DFT results

Within DFT (r2SCAN), Y2FeAl4Ge2 (I4/mmm) is found to have a maximum on-site magnetic moment of 1.18 Bohr magnetons, a J<sub>s</sub> of 0.00 T, a magnitude of the spin polarization at the Fermi level of 0.00 % and an energy advantage of parallel spin alignment over the best alternative arrangement of -48 meV per magnetic atom.
Within hybrid DFT (HSE06), LaPa<sub>2</sub>O<sub>6</sub> (Immm, No. 71) (remark: the magnetic order is undecided) is found to have a maximum on-site magnetic moment of 0.41 Bohr magnetons, a J<sub>s</sub> of 0.00 T and an energy advantage of parallel spin alignment over the best alternative arrangement of -2 meV per magnetic atom.
Within DFT (r2SCAN), V4SiSb2 (I4/mcm) is found to have a maximum on-site magnetic moment of 1.49 Bohr magnetons, a J<sub>s</sub> of 0.00 T, a magnitude of the spin polarization at the Fermi level of 0.00 % and an energy advantage of parallel spin alignment over the best alternative arrangement of -89 meV per magnetic atom.
Within DFT (r2SCAN), EuMgPd (Pnma, No. 62) (remark: the magnetic order is undecided) is found to have a maximum on-site magnetic moment of 6.82 Bohr magnetons, a J<sub>s</sub> of 1.18 T, a magnitude of the spin polarization at the Fermi level of 42 % and an energy advantage of parallel spin alignment over the best alternative arrangement of 2 meV per magnetic atom.
Within DFT (r2SCAN), Y<sub>5</sub>Pd<sub>2</sub>Te<sub>2</sub> (Cmcm, No. 63) (remark: the magnetic order is undecided) is found to have a maximum on-site magnetic moment of 0.09 Bohr magnetons, a J<sub>s</sub> of 0.05 T and a magnitude of the spin polarization at the Fermi level of 7 %.
Mn3Co4Ge (P4/mmm) was studied in DFT (r2SCAN), where its maximum on-site magnetic moment equals 3.14 Bohr magnetons, its J<sub>s</sub> equals 1.65 T, its magnitude of the spin polarization at the Fermi level equals 93 % and its energy advantage of parallel spin alignment over the best alternative arrangement equals 42 meV per magnetic atom.
Within DFT (r2SCAN), Fe5Sn7 (I4mm) is found to have a maximum on-site magnetic moment of 2.64 Bohr magnetons, a J<sub>s</sub> of 0.00 T, a magnitude of the spin polarization at the Fermi level of 0.00 % and an energy advantage of parallel spin alignment over the best alternative arrangement of -10 meV per magnetic atom.
Within r2SCAN+U, Sr<sub>7</sub>Cu<sub>8</sub>CoO<sub>16</sub> (P1, No. 1) is found to have a maximum on-site magnetic moment of 2.59 Bohr magnetons, a J<sub>s</sub> of 0.00 T and an energy advantage of parallel spin alignment over the best alternative arrangement of -47 meV per magnetic atom.
Gd<sub>2</sub>Sb (I4/mmm, No. 139) was studied in r2SCAN+rVV10, where its maximum on-site magnetic moment equals 7.62 Bohr magnetons, its J<sub>s</sub> equals 2.17 T, its magnitude of the spin polarization at the Fermi level equals 9 % and its energy advantage of parallel spin alignment over the best alternative arrangement equals 65 meV per magnetic atom.
Zr2CoSi2 (C2/m) was studied in r2SCAN+rVV10, where its maximum on-site magnetic moment equals 0.91 Bohr magnetons, its J<sub>s</sub> equals 0.00 T, its magnitude of the spin polarization at the Fermi level equals 0.00 % and its energy advantage of parallel spin alignment over the best alternative arrangement equals -11 meV per magnetic atom.
Within DFT (r2SCAN), BaCr2O4 (Pmmn) is found to have a maximum on-site magnetic moment of 2.38 Bohr magnetons, a J<sub>s</sub> of 0.00 T and an energy advantage of parallel spin alignment over the best alternative arrangement of -35 meV per magnetic atom.
L11 NiCu (R-3m, No. 166) was studied in DFT (r2SCAN) (remark: the magnetic order is undecided), where its maximum on-site magnetic moment equals 0.45 Bohr magnetons, its J<sub>s</sub> equals 0.00 T, its magnitude of the spin polarization at the Fermi level equals 0.00 % and its energy advantage of parallel spin alignment over the best alternative arrangement equals -3 meV per magnetic atom.